DFT results

Calculations on a freestanding ZrO$_{2}$ membrane with (001) faces and 6 cation layers, derived from the polar oIII polymorph (Pca2_1) (ε$_{biaxial}$ = +3%, 1 OH⁻(ads) on P+ and 1 H⁺(ads) on P− per cell of area 28 Å², polar axis ∥ [001]) with r²SCAN on r²SCAN+rVV10 geometries (remark: not checked against measurements; sensitive to the arrangement of H) yield a ΔE$_{vac}$ (P+ surface minus P− surface) of 0.49 eV.

Calculations on a free-standing (111) film of 5 cation layers cut from polar orthorhombic (Pca21) Hf0.5Zr0.5O2 (polar axis c, Hf and Zr in alternate planes, with 1 NH3 taken up on each face per 45 Å² cell) with r²SCAN on r²SCAN+rVV10 geometries (remark: not checked against measurements; sensitive to the arrangement of H) yield a ΔE$_{vac}$ (P+ surface minus P− surface) of -1.55 eV.

Calculations on a freestanding HfO$_{2}$ membrane with (011) faces and 8 cation layers, derived from the polar oIII polymorph (Pca2_1) (polar axis along c, under +1.5% biaxial strain, clean surfaces) with PBEsol on r²SCAN+rVV10 geometries (remark: not checked against measurements; it may have no barrier to the lower form; only metastable) yield a ΔE$_{vac}$ (P+ surface minus P− surface) of -1.56 eV.